Simulation summary

Task: estimate the LAK on r2SCAN geometries result for an O atom (bonded to 4 In; 2.73 Å from the defect) at interstitial H (charge -1; as a hydroxyl; nearest metals Zn at 2.0 Å, In at 2.4 Å, In at 2.7 Å, In at 2.7 Å and In at 3.0 Å) in amorphous In-Zn oxide (In:Zn = 1:1) (remark: such values missed their lab check; a learned potential made the glass; metals trap two of the electrons, and in HSE06 such forms are almost never as stable as charge +1).
Answer: nuclear quadrupole coupling constant C_Q of ¹⁷O -2.09 MHz

Task: estimate the DFT (r2SCAN) result for an O atom (bonded to 1 In, 1 Ga and 1 Zn; 3.40 Å from the defect) at interstitial H (charge -1; as a hydroxyl; nearest metals Zn at 2.4 Å, Zn at 2.5 Å, Ga at 2.5 Å, Zn at 2.8 Å and In at 3.1 Å) in a-InGaZnO (In:Ga:Zn = 1:3:2) (remark: such values missed their lab check; a learned potential made the glass; metals trap two of the electrons, and in HSE06 such forms are almost never as stable as charge +1; includes a lasting rearrangement of the glass).
Answer: nuclear quadrupole coupling constant C_Q of ¹⁷O 5.50 MHz and EFG asymmetry parameter η 0.14

Q: What does HSE06 on r2SCAN geometries give for an O atom (bonded to 3 In; 2.68 Å from the defect) at an O vacancy holding two H (charge +2; as one H on metal and a hydroxyl; the missing O was bonded to 3 In and 1 Zn; nearest metals In at 1.9 Å, In at 2.3 Å, Zn at 2.6 Å, In at 2.8 Å and In at 3.4 Å) in a-InGaZnO (In:Ga:Zn = 10:1:1) (remark: such values missed their lab check; a learned potential made the glass)?
A: The nuclear quadrupole coupling constant C_Q of ¹⁷O is 0.78 MHz.

Task: estimate the LAK on r2SCAN geometries result for an O atom (bonded to 1 Ga and 2 Zn at 1.82 to 1.92 Å) in amorphous Ga-Zn oxide (Ga:Zn = 1:2) (defect-free, quenched sample 1) (remark: such values missed their lab check; a learned potential made the glass).
Answer: nuclear quadrupole coupling constant C_Q of ¹⁷O 4.60 MHz